[ωB97X-D3(BJ)] gaseous VEtCl3⁺, singlet, cation of: trichloro(ethyl)vanadium: Hirshfeld charge on V = 0.47 e, ethyl ligand charge (Hirshfeld) = 0.26 e, Hirshfeld charge per Cl atom = 0.09 e
[r2SCAN+rVV10//rev-vdW-DF2] adsorbed AlH3Cl on Al/Ni-terminated NiAl(110) (remark: the same calculation in rev-vdW-DF2 missed its lab check): formation energy referenced to solid Al and gas-phase HCl and H2 = -2.79 eV
[rev-vdW-DF2] 2-atom Mn cluster on the bare AlN(10-10) surface, putative global minimum, unreacted with the surface (remark: the same calculation in r2SCAN+rVV10 missed its lab check): per-atom dissociation energy of the supported cluster into isolated adatoms = 0.29 eV, energy cost of splitting off one atom as an isolated adatom = 0.58 eV, energy released per atom on forming the adsorbed cluster from free gas-phase atoms (positive if exothermic) = 2.39 eV
[r2SCAN+rVV10] hydroxylated (0001) surface of α-Al2O3 (15.3 bridging OH per nm²) after OH-to-Cl exchange of 10.2 per nm², 1.37 nm² slab cell (remark: a rebuilt layer, which a real surface needn't reach; from a provisional projection): average Cl–Al ICOHP of added Cl bonded to 1 Al = -7.07 eV, mean Cl-Al bond order (ICOBI) for added Cl bonded to 1 Al = 0.86
[r2SCAN] CuMg4Y [Cmmm], lattice parameters ordered b > a > c: lattice parameter a = 13.506 Å, cell parameter along the b axis = 20.224 Å, lattice parameter c = 3.872 Å
[r2SCAN] Y,F-codoped polar orthorhombic HfO2 (Pca2₁) with Y on 6.25% of cation sites and F on 3.12% of anion sites, zero external stress, one Hf30Y2O62F2 SQS supercell, one domain, index 1 for the long axis and 3 for the polar axis, pointing along P relative to fluorite (remark: not checked against measurements): piezoelectric modulus d33 = -1.6 pm/V, piezoelectric modulus d31 = -3.6 pm/V, piezoelectric modulus d32 = -1.7 pm/V, piezoelectric modulus d15 = -3.4 pm/V, piezoelectric modulus d24 = 6.5 pm/V, effective d33,f of a film clamped by its substrate, along c = -3.16 pm/V
[PBE0-D3(BJ) on r2SCAN+rVV10 geometries] amorphous SiBCN with 8 at.% H (Si28B24N54C8H10 model), reaction B-C + H2O → B-OH + H-C of one molecule with one B-C bond, on average for 3 bonds taken as representative (remark: the same calculation in r2SCAN+rVV10 missed its lab check on reaction energies; the glass is a bond-switching model; this glass's gap and easiest reactions may be those of defects; many such bonds gave no path): net reaction energy E_rxn (reference: molecule in vacuum and empty glass matrix, negative values favorable) = -0.26 eV
[PBEsol] rock-salt TiN [Fm-3m], migration of the Zn_{Ti}–V_{Ti} pair, path: the lowest for long-range travel (remark: a rival form or path lies close; not checked against measurements): migration barrier at a hydrostatic volumetric strain of -1.5% = 3.820 eV, migration barrier at a hydrostatic volumetric strain of +1.5% = 3.454 eV, minimum hopping barrier among orientations at ε_biaxial = -2% in the (001) plane = 3.889 eV, minimum hopping barrier among orientations at ε_biaxial = +2% in the (001) plane = 3.184 eV, activation energy for migration in the most favorable orientation, uniaxially stressed along [100] to -1% strain = 3.685 eV, activation energy for migration in the most favorable orientation, uniaxially stressed along [100] to +1% strain = 3.538 eV
[r2SCAN on r2SCAN+rVV10 geometries] amine-functionalized monoclinic HfO2(001) bearing 3.8 bridging NH2 and 3.8 bridging OH groups per square nanometer, N atom (bonded to 2 H and C, and to Hf of the surface; donating an H bond to O) of intact adsorbed aniline, θ = 0.95 nm⁻² (remark: the surface is metastable, as it has a lower form): N Bader charge (ground state) = -1.33 e, q_Bader(N) with the core hole (hole charge included) = -1.31 e, increase in the adsorbate's Bader electron population with the core hole (an overestimate of the charge transfer) = 0.16
[r2SCAN+rVV10] NO adsorbed on hydroxylated bixbyite Y2O3(111), with 3.1 bridging OH per nm², coverage 0.52 per nm², intact: adsorption-induced deformation energy of the surface = 0.47 eV, deformation energy of the adsorbate = 0.59 eV, interaction energy of the deformed adsorbate and surface = -1.69 eV, non-local dispersion part of the adsorption energy = -0.15 eV, ΔZPE of adsorption = 0.05 eV, highest normal-mode wavenumber of the adsorbate in the harmonic approximation = 1313 cm⁻¹
[ωB97M-V//ωB97X-D3(BJ)] W(CO)3(PF3)⁻ + CO⁺ ion-pair channel of gas-phase W(CO)4(PF3) under electron impact (remark: not checked against measurements): thermochemical reaction threshold ΔE(0 K) = 14.02 eV
[CCSD(T)//ωB97X-D3(BJ)] the gas-phase ligand exchange Ta(CH3)3Cl2 + BH3 → TaH(CH3)2Cl2 + BH2CH3 (remark: not checked against measurements): reaction enthalpy ΔHr (298 K) = -12.7 kJ/mol
[PBEsol] Sn4Ir4Sr3 [I-43m], r2SCAN lattice parameters and atomic positions: ρ₀λ product (constant mean free path approximation) = 29.2 ×10⁻¹⁶ Ω m²
[PBEsol on r2SCAN geometries] Mo atom inserted into amorphous TaC, atom relaxed after insertion at the largest voids, unweighted mean over sites (remark: the same calculation in r2SCAN missed its lab check; a learned potential made the glass; a lower path may be missing; the glass settled further at some sites; single hops understate the barrier to diffusion): lowest single-hop migration barrier = 1.99 eV, insertion energy at the transition state of the easiest hop, with respect to bulk Mo = 1.07 eV
[r2SCAN+rVV10] SiMe3(NMe2) adsorbed on hydroxylated bixbyite In2O3(111), with 3.4 bridging OH per nm², coverage 0.56 per nm², intact: length of the shortest adsorbate-to-surface N-In bond = 2.71 Å, largest change in Si-N bond length on adsorption = 0.066 Å, largest change in C-N bond length on adsorption = 0.028 Å
[PBEsol ΔSCF on r2SCAN+rVV10 geometries] hydroxylated wurtzite ZnO(0001), with 5.6 bridging OH per nm², S atom (in CH3O3S; bonded to 3 O and C) of the adsorbed product of the step OH* + MeSO3H → O3SMe* + H2O, coverage 0.92 per nm² (remark: its lab check passed, but had no case like this; the slab has an unscreened polarization field; the slab's own field lowers the top's lines by roughly 0.2 eV against the substrate's; the product may have lower forms): binding energy Eb of the sulfur 2p3/2 level with respect to the vacuum level of the surface without adsorbates (calibrated to one measured line) = 172.14 eV
[r2SCAN+rVV10 on rev-vdW-DF2 geometries] clean Mo(110), ordered monolayer of the thiol C8H18S (R-SH → RS* + ½ H2, R = octyl) (remark: not checked against measurements; a small difference, which magnifies errors): energy change per molecule added on taking the packing density from 3.58 to 4.09 per nm² (negative if energy is released) = -3.1 eV, energy change per molecule added on taking the packing density from 4.09 to 4.77 per nm² (negative if energy is released) = -3.1 eV
[transition-state theory on optB88-vdW//r2SCAN+rVV10] bare Ru(0001), tetrakis(dimethylamido)hafnium adsorbed on a full inhibitor layer of N,N-dimethylaniline (bound by PhNMe2 → C8H10N* + ½ H2; 1.9 per nm²), 1.57 nm² cell (remark: not checked against measurements; with estimated vibrations): Arrhenius activation energy Ea,des for desorption of the intact molecule, T = 250 °C = 0.94 eV, log10(k_des/s⁻¹) for molecular desorption at 150 °C = 7.9, log10(k_des/s⁻¹) for molecular desorption at 250 °C = 10.0, log10(k_des/s⁻¹) for molecular desorption at 350 °C = 11.5
[r2SCAN] initially bare Cu(111), then modified (added H: 4.6 per nm²), recoil ejection of H from the surface, kick along the outward normal to the H atom, which has 3 H-Cu bonds to the surface and is outermost, 0.66 nm² cell at 0 K (remark: this method missed its lab check on differences between elements' cohesive energies): ΔE for removal of neutral H to infinity (all atoms frozen) = 2.70 eV
[r2SCAN] a Si dangling bond (backed by two Si and one O) near the interface of HfO2/SiO2 on Si(001), 0.5 Å into the Si from interface 4, the lower (001) face of Si against SiO2, total charge +1, reaction: Si-H + H on an anion → bare Si + H2 (remark: one path at one site in one model; the reactants have a lower arrangement; only H's modes are counted; the same calculation in HSE06 missed its lab check): ZPE correction to Ea,fwd with ordinary hydrogen (protium) = -0.200 eV, zero-point energy correction to the forward activation energy, with deuterium = -0.141 eV, zero-point shift of the backward barrier, protium = -0.049 eV, zero-point energy correction to the reverse barrier for deuterium = -0.034 eV, zero-point vibrational energy (ZPVE) correction to the energy of reaction, with H = -0.151 eV, ΔE_ZPE (reaction, D) = -0.107 eV
[r2SCAN+rVV10 with HSE06 band edges] wurtzite CdS [P6_3mc], point defect Si_{i} (remark: a lower state may be missing; a charge may not be stable): (2+/+) CTL above the VBM = 1.72 eV, (2+/+) CTL below the CBM = 0.51 eV, (+/0) CTL above the VBM = 1.79 eV, (+/0) CTL below the CBM = 0.43 eV
[ωB97M-V/SMD//B3LYP-D4] the second transition state in the aqueous cleavage of the Si-H bond of Si(SiH3)3-H (a cluster model of silicon) by F⁻ with NH4⁺, 3 further explicit waters, etchant at 1 mol/L, its parts already together, associative path; at this point: Si-H breaks and H transfer: Si–H(leaving group) Wiberg bond index = 0.22, q_IAO(central Si) = 0.42 e, intrinsic atomic orbital (IAO) charge of the departing hydrogen = -0.23 e
[optB88-vdW//rev-vdW-DF2] *AlH3I → *AlH2I + *H on theta-CuAl2(001) (Al-terminated) (remark: this method puts whole depositions too far uphill): ΔrE for separately adsorbed species = 0.28 eV
[harmonic transition-state theory on RPBE//rev-vdW-DF2] detachment of the CCHCHCHCH ring from Co(cyclo[CCHCHCHCH])* on Co(0001), with both the ring and Co remaining adsorbed (remark: the saddle has no imaginary mode on a rigid slab): log10 of the forward rate coefficient in s⁻¹ at 200 °C = 5.0, log10 of the forward rate coefficient in s⁻¹ at 300 °C = 6.3, log10 of the forward rate coefficient in s⁻¹ at 400 °C = 7.3, log10(k_rev/s⁻¹) at 300 °C, per site at unit coverages = 10.8